Simulation summary

At the scalar-relativistic PBE0 level, an isolated pair of neutral Ca and Ti atoms (lowest electronic state found, relative to the separate atoms) (remark: not checked against measurements) shows an interaction energy (0.2 Å apart) of 8462.7 eV, an interaction energy (0.25 Å apart) of 5362.7 eV, an interaction energy (0.3 Å apart) of 3522.7 eV, an interaction energy (0.35 Å apart) of 2403.6 eV, an interaction energy (0.4 Å apart) of 1683.4 eV and an interaction energy (0.45 Å apart) of 1213.8 eV. According to ωB97M-V//r2SCAN+rVV10, the reaction O-Hf(NEtMe)3* + Me2NNH2 → O-Hf(NEtMe)2(NHNMe2)* + HNEtMe (co-reactant's ligand exchange; following O-H* + Hf(NEtMe)4 → O-Hf(NEtMe)3* + HNEtMe; the grafted Hf is bonded to one O and one OH of the surface) on α-cristobalite SiO2(101) with 4.9 single silanols per nm² (1.63 nm² cell) (remark: not checked against measurements) has an adsorption energy before reaction (negative if bound) of -1.01 eV, a reaction energy (from the separated reactants to the separated products) of -0.20 eV, a reaction energy (from the separated reactants to the separated products, at the best site found) of -0.42 eV, a reaction energy (from the separated reactants to the adsorbed products, before desorption) of -0.48 eV and a desorption energy of the gaseous product of 0.28 eV. According to PBEsol, SiC (P63mc) (4H polytype, in uniaxial strain normal to (10-10), lateral lattice held) (remark: not checked against measurements) has an ideal strength in uniaxial strain (first peak of the true stress) of 51.4 GPa and an engineering tensile strain at the peak stress of 18 %. At the r2SCAN+rVV10 with HSE06 band edges level, boron-site zirconium in h-BN (P63/mmc, no. 194) (using elemental reference phases for the atomic chemical potentials) (remark: not converged with the cell's size; not checked against measurements) shows a formation energy with Fermi level in mid gap of 3.51 eV and a most stable charge with Fermi level in mid gap of 1 e. Experimentally, GaAs (F-43m) has a defect level above the valence band of 0.886 eV (for Cr, deep acceptor (hole trap HL1), thermal emission energy) and a defect level below the conduction band of 0.75 eV (for Cr, deep acceptor, Ga site). According to r2SCAN, gallium-site chromium in cubic GaAs (spin-polarized, total moment 3 μB at charge state 0 and 4 μB at charge state -1) (remark: this method missed its lab check) has a transition level above valence band (0/-1) of 0.68 eV and a transition level below conduction band (0/-1) of 0.28 eV. According to PBE0-D3(BJ) on r2SCAN+rVV10 geometries, one CH4 molecule in organosilica glass (SiCOH) with equimolar CH3 and Si (model composition Si22C22O33H66) (lowest-energy interstitial site of one cell, centre 2.64 Å from the nearest pristine host atom, shortest nonbonded contact H···H 2.31 Å) (remark: not checked against measurements; the glass is a bond-switching model) has a solution energy (from the free gas, negative if bound) of -0.27 eV. According to HSE06 on r2SCAN geometries, an O atom (bonded to 1 In and 2 Ga; 3.19 Å from the defect) at an O vacancy (charge 0; the missing O was bonded to 2 In and 1 Ga; nearest metals Ga at 1.6 Å, In at 1.7 Å, In at 2.5 Å, In at 3.5 Å and In at 3.5 Å) in amorphous InGaZnO4 cooled from the melt at 270 K/ps (remark: such values missed their lab check; a learned potential made the glass) has a quadrupole coupling C_Q of ¹⁷O of 6.36 MHz. At the PBE0-D3(BJ)/SMD//B3LYP-D4 level, the aqueous cleavage of the Zn-O bond of Zn(OH)(H2O)2-OGa(OH)2(H2O) (a cluster model of an oxide of In, Ga, Zn or Sn, such as IGZO or ITO) by H2O2 (keeping its O-O bond) (3 additional explicit waters, etchant concentration 1 mol/L, via initial coordination of the entering group to the metal) (remark: this method missed its lab check; the change with temperature is unreliable; the metal has fewer neighbors than in many solids, so may react far more easily than its film; the metal may hold too few waters; ωB97M-V's barriers on metals are below measured ones; forms with a further bridge, which can be much lower, were left out) shows a log10 of the Eyring rate per bond in s⁻¹ (80 °C, 1 mol/L of etchant) of 9.7. At the r2SCAN+rVV10 with HSE06 band edges level, indium-site ruthenium in zinc-blende InP (F-43m, no. 216) (remark: such peaks were too low in GaN) shows an emission peak if radiative (hole capture at charge 0) of 0.71 eV. According to transition-state theory on r2SCAN+rVV10, the reaction Hf(NMe2)4 → C8H23HfN4* + H* (by C-H scission; Hf(NMe2)4 = tetrakis(dimethylamido)hafnium) at a full inhibitor layer of CF3COOH (bound by CF3COOH → C2O2F3* + ½ H2; 6.3 per nm²), less one molecule per cell, on Ru(0001) (clean surface) (1.57 nm² supercell, gas pressure 10 Pa) (remark: not checked against measurements; with estimated vibrations) has a log10 of the reverse rate constant in s⁻¹ (250 °C) of 2.3 and a log10 of the reaction probability per collision (250 °C) of -9.4. At the r2SCAN+rVV10 level, a freestanding (011)-oriented ZrO2 thin film 8 cation layers thick, cut from the ferroelectric orthorhombic Pca2_1 phase (polar c axis, 1×2 supercell, 1 F⁻ adsorbed on the positive surface and as many O replaced by F on the negative surface per 76 Å² cell) (remark: not checked against measurements; it may have no barrier to the lower form; only metastable) shows a change from the bulk in the spacing between cation layers 1 and 2 (counted from the polarization's positive face) of -18.6 %, a change from the bulk in the spacing between cation layers 2 and 3 (counted from the polarization's positive face) of 9.0 %, a change from the bulk in the spacing between cation layers 3 and 4 (counted from the polarization's positive face) of -1.3 %, a change from the bulk in the spacing between cation layers 4 and 5 (counted from the polarization's positive face) of 3.1 %, a change from the bulk in the spacing between cation layers 5 and 6 (counted from the polarization's positive face) of -2.3 % and a change from the bulk in the spacing between cation layers 6 and 7 (counted from the polarization's positive face) of 9.0 %. At the r2SCAN level, an In atom (with a share of the trapped electrons; neighbours O at 2.14, 2.21 and 2.26 Å; nearest metal Ga at 3.13 Å; 1.3 Å from the defect) at an O vacancy (charge 0; the missing O was bonded to 2 In and 1 Zn; nearest metals In at 1.3 Å, In at 2.2 Å, Zn at 2.8 Å, Ga at 3.2 Å and In at 3.5 Å) in amorphous phase of In-Ga-Zn-O with 3:1:1 cation stoichiometry (remark: such values missed their lab check, which had only other elements; a learned potential made the glass; includes a lasting rearrangement of the glass; the sign means little, as η is near 1) shows a quadrupole coupling C_Q of ¹¹⁵In of -296 MHz and a field-gradient asymmetry η of 0.90.